DFT results

Within r2SCAN meta-GGA, Au substituting for Zn (12-fold site) in Zr3Zn3N in Fd-3m (1 in 12) is found to have a unit cell dimension a of 12.11 Å, a doped-site bond distance d_avg, averaged over the 12 nearest neighbours of 2.876 Å and a change in cell volume per atom of 0.649 %. Within r2SCAN meta-GGA, a substitutional P impurity at the C site (site 2 of 8) in Ti3Si5C8 in P3m1, #156 (12.5% P doping) is found to have a unit cell dimension a of 3.211 Å, a length of lattice vector c of 21.83 Å, a doped-site bond distance d_avg, averaged over the 4 nearest neighbours of 2.270 Å and a change in cell volume per atom of 7.243 %. As substituting for Ge (5-fold site) in La3Pd4Ge4 in C2/m (1 in 12) was studied in DFT (PBEsol), where its unit cell dimension a equals 6.013 Å, its b-axis length equals 25.17 Å, its length of lattice vector c equals 4.151 Å, its doped-site bond distance d_avg, averaged over the 5 nearest neighbours equals 2.548 Å and its change in cell volume per atom equals 0.050 %. Within r2SCAN meta-GGA, a substitutional Cd impurity at the Ag site (site 3 of 3) in AuAg5In2 in Pbam, #55 (1 of 20 replaced) is found to have a unit cell dimension a of 6.002 Å, a b-axis length of 12.07 Å, a length of lattice vector c of 4.081 Å, a doped-site bond distance d_avg, averaged over the 12 nearest neighbours of 2.991 Å and a change in cell volume per atom of 0.669 %.